Task: estimate the LAK on r2SCAN geometries result for a Ga atom (with a share of the trapped electrons; neighbours O at 1.90, 1.94 and 1.97 Å; nearest metal In at 2.71 Å; 1.58 Å from the defect) at an O vacancy holding one H (charge -1; as H on metal; the missing O was bonded to 1 In and 2 Ga; nearest metals Ga at 1.6 Å, In at 1.6 Å, Ga at 2.2 Å, In at 3.1 Å and Ga at 3.6 Å) in melt-quenched amorphous InGaZnO4 (quench rate 3 K/ps) (remark: such values missed their lab check; a learned potential made the glass; metals trap two of the electrons, and in HSE06 such forms are almost never as stable as charge +1).
Answer: ⁷¹Ga C_Q -24.1 MHz and η_Q 0.06